First-principles data

r²SCAN run on AlTi6As2 (No. 157) finished: electronic DOS in a window of about ±0.4 eV centered on the Fermi energy = 0.539 states/eV per atom
BEEF-vdW run on Au3Ca4Sb (No. 139), Pt on the Au site (Pt_Au) (14-fold site), 1 in 12 (remark: doubtful) finished: electronic DOS in a window of about ±0.4 eV centered on the Fermi energy = 0.460 states/eV per atom
LDA run on Co2Yb (No. 227) finished: electronic DOS in a window of about ±0.4 eV centered on the Fermi energy = 2.753 states/eV per atom, degree of spin polarisation around EF = -50.67 %, largest on-site spin moment = 1.150 Bohr magnetons
HSE06 run on Sn4AgPd (No. 123) (remark: doubtful) finished: electronic DOS in a window of about ±0.4 eV centered on the Fermi energy = 0.414 states/eV per atom
LDA run on SnGaZr4C2 (No. 187), neutral antisite Sn on the Ga sublattice (Sn_Ga), 32-atom cell finished: electronic DOS in a window of about ±0.4 eV centered on the Fermi energy = 0.324 states/eV per atom
r2SCAN+SOC run on C11b PdTi2, Al on the Ti site (Al_Ti), 1 in 18 finished: electronic DOS in a window of about ±0.4 eV centered on the Fermi energy = 0.731 states/eV per atom
GGA-PBEsol run on hexagonal pentatitanium trisilicide finished: electronic DOS in a window of about ±0.4 eV centered on the Fermi energy = 0.699 states/eV per atom
OFR2 run on Al5CuNi3Ir (No. 99) finished: electronic DOS in a window of about ±0.4 eV centered on the Fermi energy = 0.335 states/eV per atom
MS0 run on CuGeAsTe (No. 160), Sn on the As site (Sn_As), 1 in 7 finished: electronic DOS in a window of about ±0.4 eV centered on the Fermi energy = 0.258 states/eV per atom
mBEEF run on SnRhIrHf (No. 119), Zr on the Hf site (Zr_Hf), 1 in 8 (remark: doubtful) finished: electronic DOS in a window of about ±0.4 eV centered on the Fermi energy = 0.360 states/eV per atom
r2SCAN+rVV10 run on L12 Pt3In (Pm-3m), Fe substituting for In, 1 in 8 finished: electronic DOS in a window of about ±0.4 eV centered on the Fermi energy = 0.642 states/eV per atom, degree of spin polarisation around EF = 1.26 %, largest on-site spin moment = 3.657 Bohr magnetons
HSE06 run on B2 NiMn (Pm-3m), W substituting for Mn, 12.5% W finished: electronic DOS in a window of about ±0.4 eV centered on the Fermi energy = 0.166 states/eV per atom, degree of spin polarisation around EF = 95.70 %, total spin moment per cell = 39 Bohr magnetons, largest on-site spin moment = 4.161 Bohr magnetons
HSE06 run on Ir4FeRu (No. 47), neutral Fe vacancy (V_Fe), 36-atom cell finished: electronic DOS in a window of about ±0.4 eV centered on the Fermi energy = 0.700 states/eV per atom, degree of spin polarisation around EF = -5.15 %, total spin moment per cell = 15.21 Bohr magnetons, largest on-site spin moment = 3.550 Bohr magnetons
HISS run on In3Co2 (No. 164), neutral In vacancy (V_In) (11-fold site), 30-atom cell finished: electronic DOS in a window of about ±0.4 eV centered on the Fermi energy = 0.233 states/eV per atom, degree of spin polarisation around EF = -22.83 %, largest on-site spin moment = 1.941 Bohr magnetons
r²SCAN run on InLa4Te3 (No. 139), Ga on the In site (Ga_In), 1 in 4 finished: electronic DOS in a window of about ±0.4 eV centered on the Fermi energy = 0.454 states/eV per atom
HSE06 run on Ti2Hf2N3 (No. 2) finished: electronic DOS in a window of about ±0.4 eV centered on the Fermi energy = 0.333 states/eV per atom
GGA-PBEsol run on Cu4YCa2Ge4 (No. 12), La on the Ca site (La_Ca), 1 in 6 finished: electronic DOS in a window of about ±0.4 eV centered on the Fermi energy = 0.401 states/eV per atom
MS-B86bl run on AlIn3N2P2 (No. 156) finished: electronic DOS in a window of about ±0.4 eV centered on the Fermi energy = 0.065 states/eV per atom
r2SCAN+SOC run on NbZr2Hf2N5 (No. 5) finished: electronic DOS in a window of about ±0.4 eV centered on the Fermi energy = 0.345 states/eV per atom
GGA-PBEsol run on NiIrO4 (No. 13) finished: electronic DOS in a window of about ±0.4 eV centered on the Fermi energy = 0.694 states/eV per atom, degree of spin polarisation around EF = 2.44 %, largest on-site spin moment = 0.269 Bohr magnetons
GGA-PBEsol run on Sc2VIr5B2 (P4/mbm) finished: electronic DOS in a window of about ±0.4 eV centered on the Fermi energy = 0.546 states/eV per atom, degree of spin polarisation around EF = 21.16 %, largest on-site spin moment = 0.551 Bohr magnetons
HISS run on Au2Ir6TaY7 (No. 139), middle pair finished: electronic DOS in a window of about ±0.4 eV centered on the Fermi energy = 0.454 states/eV per atom
HSE06 run on Ni2HfSi2 (No. 139), Sn on the Si site (Sn_Si), 1 in 10 finished: electronic DOS in a window of about ±0.4 eV centered on the Fermi energy = 0.362 states/eV per atom
vdW-DF2 run on Zn3CuHf4 (No. 123) finished: electronic DOS in a window of about ±0.4 eV centered on the Fermi energy = 0.739 states/eV per atom